We ran ensemble Monte Carlo (on r²SCAN's valleys corrected by HSE06) on chalcopyrite MgSiN2 (space group I-42d) (bands: hse06, direction: fastest, kelvin: 600, field: 100, length: 50) and found that its electron peak velocity v_peak at 600 K is 2.10 10⁷ cm/s, its electric field to reach 90% of the maximum electron drift velocity at 600 K is 440 kV/cm, its percentage fall in electron velocity from its maximum on doubling the field at 600 K is 19 %, its electron drift velocity v_d (E = 100 kV/cm, T = 600 K) is 0.71 10⁷ cm/s, its mean electron energy ⟨E⟩ (F = 100 kV/cm, T = 600 K) is 0.088 eV and its average electron transit velocity for the first 50 nm traveled in a 100 kV/cm field at 600 K is 0.67 10⁷ cm/s.